Strontium at the calcium position in LiCaCl₃ (space group R3c, #161) (1 out of 6) was studied in DFT (PBEsol), where its theoretical largest energy gap near the Fermi level equals 5.705 eV and its theoretical occupied-unoccupied gap equals 5.705 eV.
The (110) surface of LaCu2SnSb (space group P4/nmm) (8.8 Å film) was studied in r2SCAN meta-GGA, where its average nearest-neighbor distance ⟨d_NN⟩ equals 2.695 Å, its distance between the top and bottom atomic planes of the slab equals 7.232 Å and its shortest interatomic distance equals 2.535 Å.
A neutral lithium interstitial defect in Cd₃Hg₂S₄Te (space group Imm2, #44) (30-atom simulation cell) was studied in r2SCAN meta-GGA, where its theoretical largest energy gap near the Fermi level equals 0.444 eV and its theoretical occupied-unoccupied gap equals 0.000 eV.
Within DFT (PBEsol), niobium at the molybdenum position (next to 2 Mo and 6 Ta) in Ta₅Mo₃ (space group Pmm2, #25) (1 out of 12) is found to have a substitution energy of 0.4 eV.